Computed values

Lu₂InSbO₆ in R3 | DFT (PBEsol) | incompressibility: 136 GPa
Al₆As₂PSb₃ in Cm | PET-MAD-S 1.6+D3(BJ) (machine-learned potential) | incompressibility: 61 GPa
CuAg₅GaSn in Amm2 | PET-OMat-S (machine-learned potential) | incompressibility: 76 GPa
Ga2AlAs3 in Cmc21 | PET-OMAD-S (machine-learned potential) | incompressibility: 67 GPa
In₄Ga₄As₄Bi₃Sb in R3m | DFT (PBEsol) | incompressibility: 49 GPa
Cd₂HfTiO₆ in R3 | SevenNet-l3i5 (machine-learned potential) | incompressibility: 155 GPa
Al₂SbAs in Pmn2₁ | PET-OMat-S (machine-learned potential) | incompressibility: 57 GPa
La₃ScO₆ in R3 | SevenNet-l3i5+D3(BJ) (machine-learned potential) | incompressibility: 113 GPa